First-principles data

Formula; Symmetry; System; Method; Result
ordered W0.5Mo0.5O3; P2_1; +2.25% shear strain between [100] and [010]; PET-OMat-S (machine-learned potential); "strain energy per atom 1.225 meV atom⁻¹; shear stress τ 1.238 GPa"
HfTa2C3; P2/m; -; PBEsol; volume per atom 11 Å3/atom
Ti4CdAlC2; P-6m2; -1.6% biaxial strain in the (10-10) plane; PBEsol; theoretical E_gap 0.0 eV
silver chromium disulfide; R3m; -; PBE; formation energy per atom -0.5 eV per atom
NiMo2; Fm-3m; -; SevenNet-0 (machine-learned potential); wavenumber of the lowest-lying optical phonon at the Brillouin zone centre (negative if imaginary) -103.5 cm⁻¹
Au2HgSn; P-6m2; at 1 GPa; MACE-MPA-0 (machine-learned potential); volume per atom 24 Å3/atom
potassium tungstate; Fd-3m; -; PBEsol; reciprocal of the direction-averaged inverse hole effective mass 3.175 m_0
WGeSi; C2/m; +1.2% biaxial strain in the (010) plane; r2SCAN; "density of states within about 0.4 eV of the Fermi energy 0.169 states/eV per atom; strain energy per atom 5.799 meV atom⁻¹; ⟨σ∥⟩ (tension positive) 5.438 GPa"
rock-salt ZnO; Fm-3m; +1% biaxial strain in the (001) plane, other dimensions held; PBEsol; wavenumber of the lowest-lying optical phonon at the Brillouin zone centre (negative if imaginary) 202.5 cm⁻¹
ordered Hf0.5Zr0.25Ti0.25O2; I-42m; -; PBEsol; reciprocal of the direction-averaged inverse hole effective mass 1.544 m_0
RuCrCN; P-6m2; -; PBEsol; formation energy per atom 0.1 eV per atom
GeBi3SbS7; P3m1; -3% biaxial strain in the (0001) plane, other dimensions held; HSE06@PBE; theoretical minimum direct band gap 0.803 eV